First-principles data

bare Cu(111), tricarbonyl(trimethylenemethane)ruthenium adsorbed on a full inhibitor layer of acetylacetone (enol) (bound by Hacac → C5H7O2* + ½ H2; 2.7 per nm²), less one molecule per cell,, 1.48 nm² cell | transition-state theory on r²SCAN+rVV10 (remark: not checked against measurements; the inhibitors move aside, over an unknown barrier; with estimated vibrations) | log10 of the prefactor of molecular desorption in s⁻¹ (250 °C): 18.1 | log10 of the rate constant of molecular desorption in s⁻¹ (150 °C): 5.1 | log10 of the rate constant of molecular desorption in s⁻¹ (250 °C): 7.6 | log10 of the rate constant of molecular desorption in s⁻¹ (350 °C): 9.2
clean (111) facet of Pt, reaction [C4H10O3P]* + Ru(tmm)(CO)3 → [C4H10O3P]Ru(tmm)(CO)2* + CO (Ru(tmm)(CO)3 = tricarbonyl(trimethylenemethane)ruthenium) at a full inhibitor layer of butylphosphonic acid (bound by BuPO3H2 → PC4H10O3* + ½ H2; 4.8 per nm²), less one molecule per cell,, in-plane cell area 1.67 nm² | rev-vdW-DF2//r²SCAN+rVV10 (remark: not checked against measurements; from a constrained structure, not a true saddle; the reference layer relaxed to a lower form) | transition-state energy (relative to the separated reactants): 1.27 eV | activation barrier (from the adsorbed state): 1.90 eV
clean (110) facet of W, MoCl5 adsorbed on a full inhibitor layer of aniline (bound by aniline → C6H6N* + ½ H2; 2.7 per nm²), less one molecule per cell,, in-plane cell area 1.48 nm² | transition-state theory on optB88-vdW//r²SCAN+rVV10 (remark: not checked against measurements; with estimated vibrations) | Arrhenius activation energy of molecular desorption (400 °C): 4.48 eV | log10 of the rate constant of molecular desorption in s⁻¹ (250 °C): -24.5 | log10 of the rate constant of molecular desorption in s⁻¹ (400 °C): -14.9 | log10 of the rate constant of molecular desorption in s⁻¹ (550 °C): -8.8
amorphous HfO2 with 6.7 OH per nm², inhibitor layer of butylsilane (bound by SiH3(nBu) + H* → SiC4H11* + H2), 1.19 nm² cell | ωB97M-V//r²SCAN+rVV10 (remark: r2SCAN+rVV10 missed its lab check on layers' densities and losses; one patch of a glass that a learned potential made; this layer may not form) | reaction energy per added molecule (from 0 to 0.8 per nm²): -1.64 eV